GeOsS [Pmn21] by r2SCAN+rVV10 => enthalpy of formation -0.3 eV atom⁻¹
Ba3PdSi (barium palladium silicide) [R3] by r2SCAN meta-GGA => enthalpy of formation -0.4 eV atom⁻¹
Ra3SnS (radium tin sulfide) [Pnma] by r2SCAN meta-GGA => enthalpy of formation -1.3 eV atom⁻¹
intermetallic MgPd2Sn [Fm-3m] by r2SCAN meta-GGA => enthalpy of formation -0.7 eV atom⁻¹
intermetallic MgPtSn [P-62m] by r2SCAN meta-GGA => enthalpy of formation -0.6 eV atom⁻¹
Ca2NiTiO5 (calcium nickel titanium oxide) [P2_1/m] by r2SCAN+rVV10 => enthalpy of formation -2.9 eV atom⁻¹
Ba2PrAsS2 [I4/mmm] by r2SCAN+rVV10 => enthalpy of formation -2.2 eV atom⁻¹
Be5Sb2SiTe4 [P-4m2] by r2SCAN+rVV10 => enthalpy of formation -0.3 eV atom⁻¹
K4ZnSeS2 [P-1] by HSE06 hybrid DFT => enthalpy of formation -1.1 eV atom⁻¹
intermetallic Mg2Ti6Zn [I4/mmm] by r2SCAN+rVV10 => enthalpy of formation 0.0 eV atom⁻¹
sulvanite Cu3VS4 [P-43m] by r2SCAN+rVV10 => enthalpy of formation -0.7 eV atom⁻¹
ZnAl2B6 (zinc aluminum boride) [P6/mmm] by r2SCAN+rVV10 => enthalpy of formation 0.0 eV atom⁻¹